{"formula": "gaseous BaCl⁺", "case": "singlet, cation of: barium monochloride", "xc": "ωB97X-D3(BJ)", "Ba-Cl distance [Å]": 2.549}